Formula	Symmetry	Functional	Result
WU₃Rb₂O₁₂	C2/m	r²SCAN+U	electron effective mass mn* (density of states) 36 m₀; effective density of states in the conduction band at 300 K 5.4e+21 cm^-3; energy distance to the next-lowest conduction band with the same spin orientation 0.00 eV; hole density-of-states effective mass 35 m₀; effective valence band density of states (300 K) 5.2e+21 cm^-3; ΔE to next VB (same spin) 0.00 eV
Rb2Cd2PdCl8	C2/m	r²SCAN+rVV10	electron effective mass mn* (density of states) 10 m₀; effective density of states in the conduction band at 300 K 8.3e+20 cm^-3; ΔE to next CB 1.80 eV; effective mass of holes 11 m₀; hole density-of-states effective mass 10 m₀; effective valence band density of states (300 K) 8.5e+20 cm^-3
CeNa₂CsBr₆	R3	r²SCAN+U	electron effective mass mn* (density of states) 37 m₀; effective density of states in the conduction band at 300 K 5.6e+21 cm^-3; energy distance to the next-lowest conduction band with the same spin orientation 0.00 eV; energy separation to the opposite-spin conduction band minimum 0.86 eV; hole density-of-states effective mass 22 m₀; effective valence band density of states (300 K) 2.6e+21 cm^-3
V₂PaInO₈	I4̄	r2SCAN	electron effective mass mn* (density of states) 15 m₀; effective density of states in the conduction band at 300 K 1.5e+21 cm^-3; energy distance to the next-lowest conduction band with the same spin orientation 0.18 eV; energy separation to the opposite-spin conduction band minimum 0.46 eV; effective mass of holes 2.1 m₀; hole density-of-states effective mass 1.5 m₀
MnNiTeO₆	P4₂nm	r²SCAN+U	electron effective mass mn* (density of states) 0.48 m₀; effective density of states in the conduction band at 300 K 8.2e+18 cm^-3; energy distance to the next-lowest conduction band with the same spin orientation 0.08 eV; energy separation to the opposite-spin conduction band minimum 1.11 eV; effective mass of holes 2.3 m₀; hole density-of-states effective mass 4.2 m₀
Fe₄PaP₁₂	Im3̄	r2SCAN	electron effective mass mn* (density of states) 5.8 m₀; effective density of states in the conduction band at 300 K 3.5e+20 cm^-3; energy distance to the next-lowest conduction band with the same spin orientation 0.00 eV; energy separation to the opposite-spin conduction band minimum 0.14 eV; effective mass of holes 2.4 m₀; hole density-of-states effective mass 1.7 m₀
Np₂HgI₆	P3̄1m	r²SCAN+rVV10	electron effective mass mn* (density of states) 39 m₀; effective density of states in the conduction band at 300 K 6.2e+21 cm^-3; energy distance to the next-lowest conduction band with the same spin orientation 0.00 eV; effective mass of holes 0.87 m₀; hole density-of-states effective mass 0.79 m₀; effective valence band density of states (300 K) 1.8e+19 cm^-3
C₁₂H₁₂N₈NiO	P1̄	r²SCAN+rVV10	electron effective mass mn* (density of states) 6.7 m₀; effective density of states in the conduction band at 300 K 4.4e+20 cm^-3; energy distance to the next-lowest conduction band with the same spin orientation 0.14 eV; energy separation to the opposite-spin conduction band minimum 0.32 eV; hole density-of-states effective mass 17 m₀; effective valence band density of states (300 K) 1.8e+21 cm^-3